Calculated properties

When Cd4ZnSTe4 (Cm) is calculated with HSE, the computed bandgap is 1.5 eV.

When In3Al2PSb4 (C2) ((001) plane strained biaxially by +3%, remaining dimensions unchanged) is calculated with r²SCAN50, the computed bandgap is 2.5 eV.